DFT results

compound & system & method & remark & result \\
\hline
SiH3(NEt2) adsorbed on α-quartz SiO2(0001) with 9.7 geminal silanols per nm² & non-dissociative adsorption, θ = 0.70 nm⁻² & r2SCAN+rVV10 & - & length of the shortest O-H···N H-bond, measured from the surface H atom to the acceptor 1.60 angstrom; largest Δd(Si-N) on adsorption 0.041 angstrom; largest Δd(C-N) on adsorption 0.025 angstrom \\
SiH3(NEt2) adsorbed on TiN(111), with a full layer of NH in the places of the next N & non-dissociative adsorption, θ = 1.08 nm⁻² & r2SCAN+rVV10 & an idealized termination & shortest H···N hydrogen-bond distance (surface N-H donor) 2.22 angstrom \\
SiH₂I₂ on the 2×1 Si(100) surface, each dimer half OH- and half H-terminated, with the OH ends all on one side of the row & non-dissociative adsorption, θ = 0.85 nm⁻² & r2SCAN+rVV10 & - & length of the shortest O-H···I H-bond, measured from the surface H atom to the acceptor 2.67 angstrom; largest Δd(I-Si) on adsorption 0.024 angstrom; largest Δd(Si-H) on adsorption -0.005 angstrom \\
tBuCOOH adsorbed on hydroxylated α-Al2O3(0001), with 15.3 bridging OH per nm² & non-dissociative adsorption, θ = 0.73 nm⁻² & r2SCAN+rVV10 & - & shortest O-H···O hydrogen bond length, from the adsorbate's H to the acceptor 1.48 angstrom; largest Δd(O-H) on adsorption 0.076 angstrom; largest Δd(C-O) on adsorption -0.041 angstrom \\
N₂H₄ adsorbed on the β-Si₃N₄(0001) surface bearing 6.0 F and 6.0 NH groups per nm² & non-dissociative adsorption, θ = 0.67 nm⁻² & r2SCAN+rVV10 & - & shortest H···N hydrogen-bond distance (surface N-H donor) 1.95 angstrom; largest N-N bond length change upon adsorption -0.003 angstrom; largest Δd(N-H) on adsorption 0.002 angstrom \\
benzaldehyde adsorbed on 4H-SiC(0001), with one OH on each top Si atom & non-dissociative adsorption, θ = 1.02 nm⁻² & r2SCAN+rVV10 & an idealized termination & shortest H···O hydrogen-bond distance (surface O-H donor) 2.28 angstrom \\